DFT results

Compound; Case; Method; Mean anion displacement relative to the cations [Å]; Effective anion charge averaged over the switching path [e]
ZrO2:Nd (Pca2₁, 6.25% cation-site substitution, 1.56% of O sites vacant for charge balance); (111) epitaxial film, biaxial strain of 0%, alloy modelled by one Zr30Nd2O63 SQS, spatially uniform switching via a tetragonal structure; r²SCAN+rVV10; 0.522; -1.97
Ge,Ti-codoped polar orthorhombic Hf0.5Zr0.5O2 (Pca2₁) with 6.25% Ge and 6.25% Ti on the cation sites; no applied stress, one quasirandom Hf14Zr14Ge2Ti2O64 supercell, single-domain homogeneous reversal, Pbcm-mediated, O crossing from one side of the cation planes to the other; r²SCAN+rVV10; 0.820; -2.04
ZrO2:Lu (Pca2₁, 6.25% cation-site substitution, 1.56% of O sites vacant for charge balance); ε = +2% (biaxial), (111) film, Zr30Lu2O63 SQS supercell, uniform P reversal, oxygen moving across the cation planes via a Pbcm structure; r²SCAN+rVV10; 0.773; -2.01
wurtzite-type GaN with calcium substituted on 8.33% and zirconium on 8.33% of the cation sites; (0001) film, -2% biaxial strain, Ga40Ca4Zr4N48 SQS cell, homogeneous polarization switching via the h-BN-like structure; r²SCAN+rVV10; 1.328; -2.92
Hf0.5Zr0.5O2:Be (Pca2₁, 3.12% cation-site substitution, 1.56% of O sites vacant for charge balance); ε = +2% (biaxial), (111) film, Zr16Hf15BeO63 SQS supercell, uniform P reversal, oxygen moving across the cation planes via a Pbcm structure; r²SCAN+rVV10; 0.837; -1.95
wurtzite-type GaN with lithium substituted on 8.33% and silicon on 16.7% of the cation sites; 0 GPa, one Ga36Si8Li4N48 quasirandom supercell, spatially uniform +P to −P switching through P6_3/mmc; r²SCAN+rVV10; 1.265; -2.99
polar orthorhombic (Pca21) Hf0.5Zr0.5O2 with Ba on 3.12% of the cation sites and Ta on 6.25% of the cation sites; stress-free, one quasi-random Zr15Hf14Ta2BaO64 cell, uniform polarization reversal with the polar and spacer layers swapping roles; r²SCAN+rVV10; 0.580; -1.96
Hf0.5Zr0.5O2:Er (Pca2₁, 6.25% cation-site substitution, 1.56% of O sites vacant for charge balance); ε = 0% (biaxial), (111) film, Hf15Zr15Er2O63 SQS supercell, uniform P reversal, oxygen moving across the cation planes via a Pbcm structure; r²SCAN+rVV10; 0.706; -2.02